Calculated properties

Al4CuAg2 [R3m]; r2SCAN; lattice constant a 2.886 Å; c lattice constant 45.22 Å
LiNbO3-type MgTiO3 [R3c], Te substituting for Ti, 1 in 8; HSE06; lattice constant a 5.090 Å; c lattice constant 13.97 Å; doped-site bond distance d_avg, averaged over the 3 nearest neighbours 1.946 Å; volume change per atom 3.175 %
YMoN3 [Cmcm]; r2SCAN; lattice constant a 3.435 Å; length of lattice vector b 13.10 Å; c lattice constant 6.018 Å
TiZr2HfSe8 [P3m1], In substitutional on Zr (InZr) (site 1 of 2), sublattice concentration 1/8; r2SCAN+D3(BJ); lattice constant a 3.728 Å; c lattice constant 24.35 Å; doped-site bond distance d_avg, averaged over the 6 nearest neighbours 2.731 Å; volume change per atom -0.530 %
Nb2TaK3O9 [Pm], N substitutional on O (NO) (site 3 of 9), sublattice concentration 1/18; HSE06; lattice constant a 3.998 Å; length of lattice vector b 3.992 Å; c lattice constant 12.22 Å; doped-site bond distance d_avg, averaged over the 2 nearest neighbours 2.051 Å; volume change per atom 1.116 %
ordered Al0.5Ga0.5 [R-3m], -1.5% biaxial strain in the (0001) plane ({111} of the parent cubic lattice); PBEsol; lattice constant a 2.891 Å; c lattice constant 13.74 Å
Ir3Rh [P4/mmm]; r2SCAN; lattice constant a 2.710 Å; c lattice constant 7.669 Å
TaB2 [P-3m1], Cu substitutional on Ta (CuTa), sublattice concentration 1/18; r2SCAN; lattice constant a 3.085 Å; c lattice constant 3.315 Å; doped-site bond distance d_avg, averaged over the 12 nearest neighbours 2.451 Å; volume change per atom -0.101 %
Zn2CuPd [P4/mmm], In substitutional on Pd (InPd), sublattice concentration 1/8; r2SCAN; lattice constant a 3.895 Å; c lattice constant 3.576 Å; doped-site bond distance d_avg, averaged over the 12 nearest neighbours 2.743 Å; volume change per atom 2.099 %
PtSc6Te2 [P31m]; r2SCAN; lattice constant a 7.793 Å; c lattice constant 3.802 Å
Al4CN2O [I-42m], P substitutional on C (PC), sublattice concentration 1/5; r2SCAN; lattice constant a 4.435 Å; c lattice constant 9.046 Å; doped-site bond distance d_avg, averaged over the 4 nearest neighbours 2.223 Å; volume change per atom 3.015 %
CdCa2O3 [P-3m1]; r2SCAN; lattice constant a 3.396 Å; c lattice constant 8.173 Å
Pt2S2SeTe [Cm]; r2SCAN+rVV10; lattice constant a 12.41 Å; length of lattice vector b 3.709 Å; c lattice constant 12.52 Å
Zn2CdS2Te [Imm2], Br substitutional on Te (BrTe), sublattice concentration 1/5; r2SCAN; lattice constant a 3.945 Å; length of lattice vector b 12.45 Å; c lattice constant 5.810 Å; doped-site bond distance d_avg, averaged over the 4 nearest neighbours 2.815 Å; volume change per atom -1.044 %
M'-YTaO4 [P2/c], Ag substituting for Ta, 1 in 4; HSE06; lattice constant a 5.092 Å; length of lattice vector b 5.499 Å; c lattice constant 5.326 Å; doped-site bond distance d_avg, averaged over the 6 nearest neighbours 1.999 Å; volume change per atom 0.613 %
Ta3Nb3W2C4 [P3m1], Zr substituting for Ta (site 2 of 3), 1 in 12; r2SCAN; lattice constant a 3.110 Å; c lattice constant 19.52 Å; doped-site bond distance d_avg, averaged over the 3 nearest neighbours 2.256 Å; volume change per atom 0.610 %